HSE06 ΔSCF on r2SCAN+rVV10 geometries run on surface-hydroxylated m-ZrO2(-111) (4.5 OH_br/nm²), C atom (in C6H4N3; bonded to H and 2 C; one of 4 alike) of reacted benzotriazole (split into C6H4N3 (on Zr) and H (on O)), surface concentration Γ = 0.75 nm⁻² (remark: not checked against measurements; other products may be lower) finished: core-level C 1s binding-energy shift (relative to C bonded to H and 2 C in gaseous benzotriazole, 1.38 and 1.41 Å from its heavy neighbours) = -0.82 eV
ωB97M-V//r2SCAN+rVV10 run on amorphous SiO2 with 4.1 OH per nm², reaction O-H* + Ru(PhEt)(Et-chd) → O-Ru(PhEt)(Et-chd·H)* (Ru(PhEt)(Et-chd) = (1-ethyl-1,4-cyclohexadiene)(ethylbenzene)ruthenium) at a full inhibitor layer of (dimethylamino)trimethylsilane (bound by SiMe3(NMe2) + H* → SiC3H9* + C2H7N; 2.8 per nm²), 1.45 nm² cell (remark: not checked against measurements; a higher saddle may lie on the way; a spectator ligand has slipped on or left its metal; an unconfirmed saddle; one patch of a glass that a learned potential made; the slab has a lower form) finished: energy of the transition state with respect to the separated reactants = 2.91 eV, ΔETS, inhibited minus uninhibited surface, each at its best site = 3.85 eV
HSE06 on r2SCAN geometries run on amorphous-phase InGaZnO4, O atom (bonded to 2 Ga and 1 Zn; 2.96 Å from the defect) at interstitial H (charge -1; as a hydroxyl; nearest metals Zn at 2.4 Å, Zn at 2.5 Å, Zn at 2.6 Å, In at 2.6 Å and Ga at 2.8 Å) (remark: such values missed their lab check; a learned potential made the glass; it may ionize in a larger cell; metals trap two of the electrons, and in HSE06 such forms are almost never as stable as charge +1) finished: ¹⁷O NMR quadrupolar coupling parameter C_Q = 5.21 MHz
r2SCAN with HSE06 band edges run on β-Si3N4, interstitial arsenic atom, best-case growth conditions for incorporation, μ_As = 0 eV with the elemental standard state as zero (remark: a lower state may be missing; not checked against measurements) finished: formation energy in the +2 charge state with the Fermi level at the valence band maximum = 1.64 eV, formation energy in the +1 charge state with the Fermi level at the valence band maximum = 3.44 eV, formation energy in the 0 charge state with the Fermi level at the valence band maximum = 6.31 eV, formation energy in the -1 charge state with the Fermi level at the valence band maximum = 9.66 eV, formation energy in the -2 charge state with the Fermi level at the valence band maximum = 14.15 eV, formation energy in the -3 charge state with the Fermi level at the valence band maximum = 18.51 eV
RPBE ΔSCF on r2SCAN+rVV10 geometries run on pristine Ru(0001), C atom (bonded to 3 C, and to Ru of the surface) of intact adsorbed benzaldehyde, surface concentration Γ = 0.99 nm⁻² (remark: its lab check passed, but had no case like this) finished: BE(C 1s) relative to the Fermi edge with single-line experimental calibration = 284.73 eV
rev-vdW-DF2 run on free-standing 2H-MoS2 monolayer with Zn at the Mo site finished: most stable charge state for EF at midgap = 0.00 e
rev-vdW-DF2//r2SCAN+rVV10 run on bare W(110) surface, reaction HfCl4 → HfCl3* + Cl* at a full inhibitor layer of ethanol (bound by EtOH → C2H5O* + ½ H2; 6.7 per nm²), cell footprint 1.48 nm² (remark: not checked against measurements; a product has no bond to the surface, and might desorb; includes a rearrangement of the surface; the inhibitors move aside, over an unknown barrier) finished: ΔE, separated reactants → adsorbed products = -1.12 eV
rev-vdW-DF2 run on the reaction CH2C(C)O* + O* → CHC(C)O* + OH* on Mo(110) (remark: not checked against measurements) finished: energy change of the surface reaction, each species adsorbed on its own = 1.21 eV